First-principles data

[HSE06 on r2SCAN geometries] amorphous In-Ga-Zn-O (In:Ga:Zn = 10:1:1), O atom (bonded to 4 In; to 3 In without the defect; 2.85 Å from the defect) at an O vacancy holding two H (charge 0; as two H on metals; the missing O was bonded to 3 In and 1 Zn; nearest metals In at 2.1 Å, In at 2.2 Å, Zn at 2.3 Å, In at 3.1 Å and In at 3.2 Å) (remark: such values missed their lab check; a learned potential made the glass; the sign means little, as η is near 1): quadrupole coupling C_Q of ¹⁷O = 2.21 MHz